Calculated properties

* wet-etch step in which aqueous OH⁻ breaks the Si-H bond of SiGe (modeled as the cluster SiH2(GeH3)-H), with 3 extra explicit water molecules and 1 M etchant, via an associative route: PBE0-D3(BJ)/SMD//B3LYP-D4 (remark: this method missed its lab check) Gibbs energy of the reactant complex relative to the separated reactants (25 °C) 29.6 kJ/mol, Gibbs energy of the first transition state relative to the separated reactants (Si-O forms, 25 °C) 55.6 kJ/mol, Gibbs energy of the first intermediate relative to the separated reactants (adduct, 25 °C) 25.9 kJ/mol, Gibbs energy of the second transition state relative to the separated reactants (Si-H breaks, 25 °C) 66.3 kJ/mol, Gibbs energy of the second intermediate relative to the separated reactants (with the bond broken and a new group on the center, 25 °C) 51.5 kJ/mol, Gibbs energy of the product complex relative to the separated reactants (25 °C) -53.2 kJ/mol
* H3PO4-assisted hydrolysis of the Si–N bond in the silicon nitride cluster model Si(NH2)2(OH)-NHSiH3 in aqueous solution, with 3 extra explicit water molecules and 1 M etchant, via an associative route: r2SCAN-D4/SMD//B3LYP-D4 (remark: this method missed its lab check) Gibbs energy of the reactant complex relative to the separated reactants (25 °C) -19.2 kJ/mol, Gibbs energy of the first intermediate relative to the separated reactants (adduct, 25 °C) -49.7 kJ/mol, Gibbs energy of the second transition state relative to the separated reactants (2 H transfers, 25 °C) -41.0 kJ/mol, Gibbs energy of the second intermediate relative to the separated reactants (adduct, 25 °C) -66.1 kJ/mol, Gibbs energy of the third transition state relative to the separated reactants (Si-O forms, 25 °C) -28.7 kJ/mol, Gibbs energy of the third intermediate relative to the separated reactants (adduct, 25 °C) -42.8 kJ/mol
* oxidative attack of H2O2 on the Ga–As bond of the Ga(OH)2(H2O)–AsH2 cluster model of GaAs in water, 4 more waters included explicitly, 1 mol dm⁻³ etchant, oxidation proceeds stepwise: ωB97M-V/SMD//B3LYP-D4 (remark: this method missed its lab check; includes the metal's uptake of water; the metal may hold too few waters) Gibbs energy of the reactant complex relative to the separated reactants (25 °C) -3.7 kJ/mol, Gibbs energy of the first intermediate relative to the separated reactants (with the bond whole and no new group other than water on the metal after the oxidant has split, 25 °C) -242.4 kJ/mol, Gibbs energy of the second transition state relative to the separated reactants (2 H transfers, 25 °C) -239.9 kJ/mol, Gibbs energy of the second intermediate relative to the separated reactants (with the bond whole and no new group other than water on the metal after the oxidant has split, 25 °C) -275.1 kJ/mol, Gibbs energy of the third transition state relative to the separated reactants (Ga-O forms and Ga-As breaks, 25 °C) -263.6 kJ/mol, Gibbs energy of the product complex relative to the separated reactants (25 °C) -316.8 kJ/mol
* Si(CH3)3–OSiH3 + H3PO4 (aqueous Si–O cleavage, low-k organosilicate cluster model), reactants plus 3 explicit H2O, etchant conc. 1 M, direct non-adduct route: ωB97M-V/C-PCM//B3LYP-D4 (remark: this method missed its lab check) Gibbs energy of the reactant complex relative to the separated reactants (25 °C) 29.3 kJ/mol, Gibbs energy of the transition state relative to the separated reactants (Si-O forms, Si-O breaks and 3 H transfers, 25 °C) 112.3 kJ/mol, Gibbs energy of the product complex relative to the separated reactants (25 °C) 13.9 kJ/mol
* Sn–O bond scission in aqueous Sn(OH)3-OSn(OH)3, a molecular model of SnO2, by H2O with the aid of NH3, microsolvated by 3 additional H2O, c(etchant) = 1 mol/L, bond hydrolysis: r2SCAN-D4/SMD//B3LYP-D4 (remark: this method missed its lab check; includes the metal's uptake of water; the metal may hold too few waters; forms with a further bridge, which can be much lower, were left out) Gibbs energy of the reactant complex relative to the separated reactants (25 °C) -111.2 kJ/mol, Gibbs energy of the transition state relative to the separated reactants (Sn-O breaks, 25 °C) -76.2 kJ/mol, Gibbs energy of the product complex relative to the separated reactants (25 °C) -78.7 kJ/mol
* SiGe oxide etching by HF2⁻(aq) (cluster Ge(OH)3-OSiH3, Ge-O bond broken), with 3 extra explicit water molecules and 1 M etchant, via an associative route: LC-ωPBE-D3(BJ)/SMD//B3LYP-D4 (remark: this method missed its lab check) Gibbs energy of the reactant complex relative to the separated reactants (25 °C) 16.5 kJ/mol, Gibbs energy of the first transition state relative to the separated reactants (Ge-F forms, 25 °C) 34.2 kJ/mol, Gibbs energy of the intermediate relative to the separated reactants (adduct, 25 °C) 13.0 kJ/mol, Gibbs energy of the second transition state relative to the separated reactants (Ge-O breaks and H transfer, 25 °C) 42.8 kJ/mol, Gibbs energy of the product complex relative to the separated reactants (25 °C) 1.9 kJ/mol
* the aqueous cleavage of the Si-C bond of Si(OH)3-CH2CH2SiH3 (a cluster model of SiC or SiCO) by HF, 3 further explicit waters, etchant at 1 mol/L, associative path: PBE0-D3(BJ)/SMD//B3LYP-D4 (remark: this method missed its lab check) Gibbs energy of the reactant complex relative to the separated reactants (25 °C) 14.8 kJ/mol, Gibbs energy of the first transition state relative to the separated reactants (Si-F forms and H transfer, 25 °C) 74.3 kJ/mol, Gibbs energy of the intermediate relative to the separated reactants (adduct, 25 °C) 68.3 kJ/mol, Gibbs energy of the second transition state relative to the separated reactants (Si-C breaks and 2 H transfers, 25 °C) 162.9 kJ/mol, Gibbs energy of the product complex relative to the separated reactants (25 °C) -92.7 kJ/mol
* Ge–Si bond oxidation in GeH(SiH3)F-SiH3 (SiGe model cluster) by aqueous HO2⁻, 3 more waters included explicitly, 1 mol dm⁻³ etchant, oxidation proceeds stepwise: ωB97M-V/SMD//B3LYP-D4 (remark: this method missed its lab check) Gibbs energy of the reactant complex relative to the separated reactants (25 °C) 11.0 kJ/mol, Gibbs energy of the first intermediate relative to the separated reactants (adduct, 25 °C) 14.9 kJ/mol, Gibbs energy of the second intermediate relative to the separated reactants (with the bond whole, 25 °C) 3.9 kJ/mol, Gibbs energy of the third transition state relative to the separated reactants (Ge-O forms, Ge-Si breaks, O-O breaks and H transfer, 25 °C) 22.9 kJ/mol, Gibbs energy of the product complex relative to the separated reactants (25 °C) -466.4 kJ/mol
* Si-Si bond oxidation by peracetic acid in water (Si cluster model Si(SiH3)3-SiH3), one-step oxidation, [etchant] = 1 M, 3 extra explicit H2O: LC-ωPBE-D3(BJ)/SMD//B3LYP-D4 (remark: this method missed its lab check) Gibbs energy of the reactant complex relative to the separated reactants (25 °C) 21.6 kJ/mol, Gibbs energy of the transition state relative to the separated reactants (2 Si-O bonds form, Si-Si breaks, O-O breaks and 3 H transfers, 25 °C) 126.6 kJ/mol, Gibbs energy of the product complex relative to the separated reactants (25 °C) -438.7 kJ/mol
* Al-N bond breaking by HF(aq) in AlN modeled as an Al(OH)2(H2O)-NHAl(OH)2(H2O) cluster, 3 extra explicit H2O, [etchant] = 1 M, incoming ligand coordinates to the metal first: r2SCAN-D4/SMD//B3LYP-D4 (remark: this method missed its lab check; includes the metal's uptake of water; the metal may hold too few waters; forms with a further bridge, which can be much lower, were left out) Gibbs energy of the reactant complex relative to the separated reactants (25 °C) -20.0 kJ/mol, Gibbs energy of the first transition state relative to the separated reactants (Al-F forms and H transfer, 25 °C) 1.1 kJ/mol, Gibbs energy of the intermediate relative to the separated reactants (with the bond whole and a new group other than water on the metal, 25 °C) -50.6 kJ/mol, Gibbs energy of the second transition state relative to the separated reactants (Al-N breaks, 25 °C) -2.7 kJ/mol, Gibbs energy of the product complex relative to the separated reactants (25 °C) -85.6 kJ/mol
* the aqueous cleavage of the Ge-O bond of Ge(OH)3-OSiH3 (a cluster model of SiGe's oxide) by HCl, 3 further explicit waters, etchant at 1 mol/L, its parts already together, associative path: LC-ωPBE-D3(BJ)/SMD//B3LYP-D4 (remark: this method missed its lab check) Gibbs energy of the reactant complex relative to the separated reactants (25 °C) 15.7 kJ/mol, Gibbs energy of the first transition state relative to the separated reactants (Ge-Cl forms, 25 °C) 33.4 kJ/mol, Gibbs energy of the first intermediate relative to the separated reactants (adduct, 25 °C) 25.9 kJ/mol, Gibbs energy of the second transition state relative to the separated reactants (2 H transfers, 25 °C) 32.5 kJ/mol, Gibbs energy of the second intermediate relative to the separated reactants (adduct, 25 °C) 33.5 kJ/mol, Gibbs energy of the third transition state relative to the separated reactants (Ge-O breaks, 25 °C) 37.5 kJ/mol
* aqueous cleavage of the Si-Si bond of Si(AsH2)(SiH3)(OH)-SiH3 (a cluster model of silicon with arsenic) by OH⁻, with 3 extra explicit water molecules and 1 M etchant, via an associative route: ωB97M-V/SMD//B3LYP-D4 (remark: this method missed its lab check) Gibbs energy of the reactant complex relative to the separated reactants (25 °C) -13.7 kJ/mol, Gibbs energy of the first transition state relative to the separated reactants (Si-O forms, 25 °C) 40.9 kJ/mol, Gibbs energy of the first intermediate relative to the separated reactants (adduct, 25 °C) 1.5 kJ/mol, Gibbs energy of the second transition state relative to the separated reactants (Si-Si breaks, 25 °C) 20.9 kJ/mol, Gibbs energy of the second intermediate relative to the separated reactants (with the bond broken and a new group on the center, 25 °C) -2.1 kJ/mol, Gibbs energy of the third transition state relative to the separated reactants (H transfer, 25 °C) -1.5 kJ/mol
* aqueous cleavage of the Si-O bond of SiF2-O in the ring SiF2O(SiH2O)3 (a cluster model of SiO2) by OH⁻, with 3 extra explicit water molecules and 1 M etchant, via an associative route: ωB97M-V/SMD//B3LYP-D4 (remark: this method missed its lab check) Gibbs energy of the reactant complex relative to the separated reactants (25 °C) 26.3 kJ/mol, Gibbs energy of the first transition state relative to the separated reactants (Si-O forms and H transfer, 25 °C) 36.2 kJ/mol, Gibbs energy of the intermediate relative to the separated reactants (adduct, 25 °C) -63.3 kJ/mol, Gibbs energy of the second transition state relative to the separated reactants (Si-O breaks, 25 °C) 3.0 kJ/mol, Gibbs energy of the product complex relative to the separated reactants (25 °C) -53.9 kJ/mol
* cleavage of the Si–Si bond in the Si cluster model Si(SiH3)2(OH)-SiH3 by aqueous OH⁻, with 3 extra explicit water molecules and 1 M etchant, via an associative route: LC-ωPBE-D3(BJ)/SMD//B3LYP-D4 (remark: this method missed its lab check) Gibbs energy of the reactant complex relative to the separated reactants (25 °C) -11.1 kJ/mol, Gibbs energy of the first transition state relative to the separated reactants (Si-O forms and H transfer, 25 °C) 39.2 kJ/mol, Gibbs energy of the first intermediate relative to the separated reactants (adduct, 25 °C) 24.0 kJ/mol, Gibbs energy of the second transition state relative to the separated reactants (Si-Si breaks, 25 °C) 48.6 kJ/mol, Gibbs energy of the second intermediate relative to the separated reactants (with the bond broken and a new group on the center, 25 °C) 24.7 kJ/mol, Gibbs energy of the third transition state relative to the separated reactants (H transfer, 25 °C) 22.4 kJ/mol
* Si-N bond-breaking reaction in wet etching of silicon nitride by aqueous F⁻ (cluster model Si(OH)3-NH2), 1 further explicit water, etchant at 1 mol/L, associative path: PBE0-D3(BJ)/SMD//B3LYP-D4 (remark: this method missed its lab check; with so few waters the separated reactants lie too high, so the etchant seems too reactive) Gibbs energy of the reactant complex relative to the separated reactants (25 °C) -13.1 kJ/mol, Gibbs energy of the first transition state relative to the separated reactants (Si-F forms, 25 °C) 14.6 kJ/mol, Gibbs energy of the first intermediate relative to the separated reactants (adduct, 25 °C) -0.9 kJ/mol, Gibbs energy of the second transition state relative to the separated reactants (H transfer, 25 °C) 11.5 kJ/mol, Gibbs energy of the second intermediate relative to the separated reactants (adduct, 25 °C) 7.5 kJ/mol, Gibbs energy of the third intermediate relative to the separated reactants (adduct, 25 °C) 0.1 kJ/mol
* HCl-induced cleavage of the Si–H bond in a Si(OSiH3)3-H cluster representing native silicon oxide in water, 3 extra explicit H2O, [preassociated etchant] = 1 M, direct route, no adduct: ωB97M-V/C-PCM//B3LYP-D4 (remark: this method missed its lab check) Gibbs energy of the reactant complex relative to the separated reactants (25 °C) 31.8 kJ/mol, Gibbs energy of the transition state relative to the separated reactants (Si-Cl forms, Si-H breaks and 2 H transfers, 25 °C) 135.7 kJ/mol, Gibbs energy of the product complex relative to the separated reactants (25 °C) -15.4 kJ/mol